Compound & Case & Method & Remark & ¹⁷O C_Q [MHz] & Quadrupole asymmetry parameter η \\
\hline
InGaZnO$_4$ (amorphous, low density, 5.24 g/cm³) & O atom (bonded to 1 In, 1 Ga and 1 Zn; 3.20 Å from the defect) at an O vacancy (charge +2; the missing O was bonded to 1 In, 1 Ga and 1 Zn; nearest metals In at 2.5 Å, Zn at 2.7 Å, Ga at 2.8 Å, Zn at 3.0 Å and In at 3.1 Å) & DFT (r2SCAN) & such values missed their lab check; a learned potential made the glass & 5.37 & 0.26 \\